Simulation summary

| Compound | Space group | Theory | Remark | Energy relative to the P-4m2 order [meV/atom] |
|---|---|---|---|---|
| CuPt-ordered Ga2PAs | - | r2SCAN+D3(BJ) | doubtful: it includes the strain energy of another functional's geometry | 1.548 |
| InGaSb2 | Ima2 | r2SCAN+D4 | doubtful: it includes the strain energy of another functional's geometry | 3.525 |